Calculated properties

At the r2SCAN+rVV10 level, Bi on the Sn site (Bi_Sn) in Mg₃RuPd₂Sn₃ (P-62m) (substituted fraction x = 1/9) (remark: doubtful: it includes the strain energy of another functional's geometry) shows a ΔE_sub of 0.62 eV.
According to DFT-r2SCAN, Cl on the S site (Cl_S) in MnS (Cmc2₁) (substituted fraction x = 1/16) (remark: doubtful: it includes the strain energy of another functional's geometry) has a ΔE_sub of 1.47 eV.
According to SCAN+rVV10, Re on the Ta site (Re_Ta) in Ta₂O₅ (Cmmm) (substituted fraction x = 1/8) (remark: doubtful: it includes the strain energy of another functional's geometry) has a ΔE_sub of 6.20 eV.
At the WC level, Sb on the Bi site (Sb_Bi) in CaBiS₂Cl (C2/m) (substituted fraction x = 1/6) (remark: doubtful: it includes the strain energy of another functional's geometry) shows a ΔE_sub of 0.30 eV.
At the r2SCAN+rVV10 level, Ni substituting for Zn (8-fold site) in Ca5Zn3 (Fmmm) (1 in 12) (remark: doubtful) shows a ΔE_sub of 0.88 eV.
According to DFT-PBEsol, O on the C site (O_C) (next to 3 Hf and 3 W) in Hf₂Nb₂WC₅ (R3m) (substituted fraction x = 1/20) has a ΔE_sub of -2.88 eV.
At the vdW-DF level, Ir on the Co site (Ir_Co) in NbCo₄Cu (F-43m) (substituted fraction x = 1/16) (remark: doubtful: it includes the strain energy of another functional's geometry) shows a ΔE_sub of -0.16 eV.
At the DFT-r2SCAN level, N on the C site (N_C) in Si₅C (Cmc2₁) (substituted fraction x = 1/6) shows a ΔE_sub of -1.18 eV.
At the PET-MAD-S 1.6 (machine-learned potential) level, Bi on the Sb site (Bi_Sb) in Zn₃SbI₃ (Pm) (substituted fraction x = 1/4) shows a ΔE_sub of 0.57 eV.
At the DFT-r2SCAN level, Ge on the Al site (Ge_Al) (4-fold site) in La₂Pd₄ZnAl₃ (C222) (substituted fraction x = 1/9) shows a ΔE_sub of -0.21 eV.
At the DFT-HSE06 level, Hg on the In site (Hg_In) in cubic elpasolite Cs₂KInCl₆ (substituted fraction x = 1/4) shows a ΔE_sub of 4.44 eV.
According to DFT-r2SCAN, Pt on the Ag site (Pt_Ag) in Y₂RuAgC (P4/mmm) (substituted fraction x = 1/6) has a ΔE_sub of -1.31 eV.
At the DFT-HSE06 level, Zn on the Ni site (Zn_Ni) (6-fold site) in Ti₄Ni₇Ge₆ (Im-3m) (substituted fraction x = 1/14) (remark: doubtful: it includes the strain energy of another functional's geometry) shows a ΔE_sub of 1.76 eV.
According to MACE-MPA-0 (machine-learned potential), N on the C site (N_C) (next to 4 Si) in Ta₂TiSi₂C₅ (P3m1) (substituted fraction x = 1/15) has a ΔE_sub of -1.34 eV.
According to DFT-r2SCAN, Sc on the Sn site (Sc_Sn) in L12 Pt₃Sn (substituted fraction x = 1/8) has a ΔE_sub of -3.01 eV.
According to DFT-PBEsol, Au on the Pt site (Au_Pt) in PtPdSn₄ (P4/mmm) (substituted fraction x = 1/4) has a ΔE_sub of 0.99 eV.